DFT results

| Formula | Case | Method | Remark | 0 K thermochemical threshold energy [eV] |
|---|---|---|---|---|
| gas-phase dissociative attachment (e + Se(OH)₂ → OH + Se(OH)⁻) | - | ωB97M-V//ωB97X-D3(BJ) | not checked against measurements | 1.13 |
| gas-phase negative ion formation via e⁻ + VOCl₃ → VOCl₂⁻ + Cl | - | PBE0-D3(BJ)//ωB97X-D3(BJ) | not checked against measurements | 0.35 |
| gas-phase electron–MgCl(NH₂) collision process yielding the Mg(NH₂)⁺ fragment ion, a neutral Cl atom and 2 free electrons | - | B2GP-PLYP-D3(BJ)//ωB97X-D3(BJ) | not checked against measurements | 11.91 |
| dissociative ionization of gaseous InCl₂(OSiH₃) to InCl₂⁺ + SiH₃O + 2e⁻ by electron impact | - | r²SCAN-D4//ωB97X-D3(BJ) | not checked against measurements | 11.66 |
| the gas-phase ion-pair formation e⁻ + MoCl4(NH2) → MoCl4⁻ + NH2⁺ + e⁻ | - | r²SCAN-D4//ωB97X-D3(BJ) | not checked against measurements | 10.78 |
| the gas-phase dissociative electron attachment e⁻ + SiH3(OPh) → SiH3⁻ + OPh | - | PBE0-D3(BJ)//ωB97X-D3(BJ) | not checked against measurements | 2.40 |
| gas-phase dissociative ionization e⁻ + GeCl2(OEt) → GeCl(OEt) + Cl⁺ + 2 e⁻ | - | r²SCAN-D4//ωB97X-D3(BJ) | not checked against measurements | 15.08 |
| the gas-phase dissociative ionization e⁻ + TiMeCl3 → TiMeCl2⁺ + Cl + 2 e⁻ | - | r²SCAN-D4//ωB97X-D3(BJ) | not checked against measurements | 12.47 |
| the gas-phase dissociative electron attachment e⁻ + RhCp(CO)(NMe3) → Rh(CO)(NMe3)⁻ + Cp | - | r²SCAN-D4//ωB97X-D3(BJ) | not checked against measurements | 2.08 |
| dissociation of an isolated WF₄ molecule into WF₃ and F⁻ upon capture of a free electron | - | ωB97M-V//ωB97X-D3(BJ) | not checked against measurements; a ground state's spin is unsure | 2.17 |
| gas-phase ion-pair formation e⁻ + iPrOH → CH3CH(CH2)OH⁺ (rearranged) + H⁻ + e⁻ | parent molecule: isopropanol | B2GP-PLYP-D3(BJ)//ωB97X-D3(BJ) | not checked against measurements | 9.48 |
| dissociation of an isolated MoCl₂I molecule into MoCl₂ and I⁻ upon capture of a free electron | - | B2GP-PLYP-D3(BJ)//ωB97X-D3(BJ) | not checked against measurements | -0.14 |
| dipolar dissociation (DD) channel e⁻ + GeH₄ → H⁻ + [GeH₃]⁺ + e⁻ (gas phase) | - | PBE0-D3(BJ)//ωB97X-D3(BJ) | not checked against measurements | 10.89 |
| dipolar dissociation (DD) channel e⁻ + GaCl(OH) → Cl⁻ + [Ga(OH)]⁺ + e⁻ (gas phase) | - | CCSD(T)//ωB97X-D3(BJ) | not checked against measurements | 8.21 |
| gas-phase dissociative electron attachment e⁻ + InCl3(OMe2) → InCl2(OMe2)⁻ + Cl | - | B2GP-PLYP-D3(BJ)//ωB97X-D3(BJ) | not checked against measurements | 1.05 |
| gas-phase dissociative ionization e⁻ + GeEt3 → GeEt2⁺ + C2H5 + 2 e⁻ | - | r²SCAN-D4//ωB97X-D3(BJ) | not checked against measurements | 9.31 |